cubic perovskite KBiO3 / DFT-PBEsol / Poisson's ratio (Hill average) 0.200 / longitudinal speed of sound in a polycrystal 5.381 km/s / transverse speed of sound in a polycrystal 3.295 km/s / elastic Debye temperature 439.0 K
ThPt2 (Fd-3m) / DFT-PBEsol / Poisson's ratio (Hill average) 0.326 / longitudinal speed of sound in a polycrystal 4.073 km/s / transverse speed of sound in a polycrystal 2.071 km/s / elastic Debye temperature 257.7 K